{"formula": "pseudowollastonite-type SrGeO3", "case": "(1 1 -1) face, O termination above GeO, O and 2 Sr", "xc": "r2SCAN meta-GGA", "surface energy per unit area [J/m^2]": 0.75}
{"formula": "Sr4CaO5", "sg": "I4/m, no. 87", "case": "La atom occupying a Ca lattice site", "xc": "r²SCAN with HSE06 band edges", "remark": "further charges may be stable", "(+/0) donor level above the valence band [eV]": 4.87, "(+/0) donor level below the conduction band [eV]": 0.02}
{"formula": "Gd0.5Y0.5NbO4", "sg": "C2/c", "case": "random alloy", "xc": "r2SCAN meta-GGA", "E_f [eV atom⁻¹]": -3.44}
{"formula": "Al4(P2S6)3", "sg": "C2, no. 5", "case": "vacant Al site, 2a position (0, 0.35, 0), optimal growth conditions for forming this defect", "xc": "r²SCAN+rVV10 with HSE06 band edges", "defect formation energy with E_F halfway between the VBM and CBM [eV]": 0.63}
{"formula": "Al3O3N", "sg": "R-3m, no. 166", "case": "F atom occupying an O lattice site", "xc": "r²SCAN with HSE06 band edges", "remark": "further charges may be stable", "N_unpaired (q = +1)": 0.00, "N_unpaired (q = 0)": 1}
{"formula": "TiTa3Nb", "sg": "C2/m, no. 12", "case": "(0 1 0) face, TiTa3Nb termination above TiTa3Nb", "xc": "r2SCAN meta-GGA", "surface relaxation Δz of the outer Ti atoms (relative to the slab center, outward positive) [Å]": 0.01, "surface relaxation Δz of the outer Ta atoms (relative to the slab center, outward positive) [Å]": -0.14, "surface relaxation Δz of the outer Nb atoms (relative to the slab center, outward positive) [Å]": -0.06}
{"formula": "Mg3(BO3)F3", "sg": "P63/m", "case": "Si on B's site", "xc": "HSE06 hybrid DFT", "(+/0) donor level above the valence band [eV]": 4.09, "(+/0) donor level below the conduction band [eV]": 3.50, "(0/-) acceptor level above the valence band [eV]": 4.56, "(0/-) acceptor level below the conduction band [eV]": 3.03}
{"formula": "half-Heusler NbRuSb", "sg": "F-43m, no. 216", "case": "vacant Ru site", "xc": "r²SCAN with HSE06 band edges", "(2+/+) double donor level above the valence band [eV]": 1.00, "(2+/+) double donor level below the conduction band [eV]": 0.01, "(+/0) donor level above the valence band [eV]": 1.01, "(+/0) donor level below the conduction band [eV]": 0.00}
{"formula": "CeCo3B2", "sg": "P6/mmm, no. 191", "case": "(10-11) face, a half-occupied layer of Co termination above B", "xc": "r2SCAN meta-GGA", "surface energy per unit area [J/m^2]": 2.12}
{"formula": "BaCu4S3", "sg": "Cmcm", "case": "Ba vacancy", "xc": "r²SCAN with HSE06 band edges", "remark": "The perfect crystal gains by a distortion that a defect or a carrier set off in another calculation, so it is probably unstable at 0 K, and these numbers are for the undistorted form", "(0/-) acceptor level above the valence band [eV]": 0.01, "(0/-) acceptor level below the conduction band [eV]": 0.87, "(-/2-) double acceptor level above the valence band [eV]": 0.06, "(-/2-) double acceptor level below the conduction band [eV]": 0.82}
{"formula": "In2Se2S", "sg": "I4_1md, no. 109", "case": "F atom occupying a S lattice site", "xc": "DD-RSH-CAM", "(+/0) donor level above the valence band [eV]": 2.26, "(+/0) donor level below the conduction band [eV]": 0.84, "(0/-) acceptor level above the valence band [eV]": 2.43, "(0/-) acceptor level below the conduction band [eV]": 0.67}
{"formula": "Al2TiO5", "sg": "Cmc21", "case": "(100) surface, ending in Al2TiO5 over Al2TiO5, from the bulk band edges", "xc": "r2SCAN meta-GGA", "electron affinity [eV]": 3.40}
{"formula": "C12H16AgBF4N4O2", "sg": "P-4, no. 81", "case": "(1 1 1) face, N (out of CN) termination above 2 H (out of CH2N), a half-occupied layer of C, HF, H, C3H3, a half-occupied layer of H and CH, from the bulk band edges", "xc": "r²SCAN+rVV10", "IP [eV]": 6.99}
{"formula": "BaIr2Si2", "sg": "P2_1/c, no. 14", "case": "(1 0 0) face, Si termination above Ir", "xc": "r2SCAN meta-GGA", "work function [eV]": 4.12}
{"formula": "β-Ga2O3", "sg": "C2/m, no. 12", "case": "defect pair of a S atom occupying an O lattice site and a N atom occupying an O lattice site", "xc": "r2SCAN meta-GGA", "(3+/+) transition level above the valence band [eV]": 0.35, "(+/-) transition level above the valence band [eV]": 2.05}
{"formula": "LiBeP", "sg": "P4/nmm", "case": "V on Li's site", "xc": "r²SCAN with HSE06 band edges", "N_unpaired (q = +1)": 3, "N_unpaired (q = 0)": 4}